HISS predicts that a Si dangling bond (backed by two Si and one Ge, a centre of the Pb family) near the interface of SiO2/Si0.5Ge0.5(001) strained to Si (0.9 Å into the Si0.5Ge0.5 from interface 1, total charge 0, reaction: Si• + NH3 → Si-NH2 + H) (remark: one path at one site in one model; the bonds that change differ from those named; the released atom ends up bonded, not free; may include a change elsewhere in the stack; not checked against measurements) has a TS energy referenced to the separated reactants, neutral dangling bond and gas-phase NH3 of 0.90 eV. HSE06 gives a Ga dangling bond back-bonded to three N atoms near the interface of SiO2 on the polar faces of Al0.25Ga0.75N (0.6 Å into the Al0.25Ga0.75N from interface 1, the metal face, (0001), of Al0.25Ga0.75N against SiO2, total charge 0, reaction: among the atoms of Ga• + NH3, a step that breaks N-H and forms Ga-H) (remark: one path at one site in one model; a more direct path may be much lower; not checked against measurements) a TS energy referenced to the separated reactants, neutral dangling bond and gas-phase NH3 of 0.48 eV.